Simulation summary

[r²SCAN] MoRu2Ni2 in I4mm: volume = 12.7 Å³/atom
[PBEsol] Ag2AlSn in P4/mmm (remark: doubtful): mean Fermi velocity = 10.88 10⁵ m/s
[PBEsol] HfTe in I41md: volume = 22.7 Å³/atom
[PBEsol] Ta4GaAlC2 in P-6m2 (remark: without LO-TO splitting): highest zone-center phonon frequency = 684 cm-1